Calculated properties

Task: estimate the DFT-PBEsol result for the band of the rock of CH3 bonded to Si (mixed with the antisymmetric Si-C stretch of CH3 bonded to Si; the 2nd highest in wavenumber of 3 such; 2 modes per cell) at the reacting site before the step O-SiMe3* + GaMe3 → O-GaMe2* + SiMe4 (earlier: SiMe3(NMe2) binds at O-H and loses NMe2 as HNMe2) on alpha-cristobalite SiO2 (101) surface carrying 4.9 × 10¹⁴ single silanols/cm² (1.6 nm² per periodic cell) (remark: not checked against measurements; rough, from few k-points).
Answer: IR intensity per cell summed over both in-plane directions 97 km/mol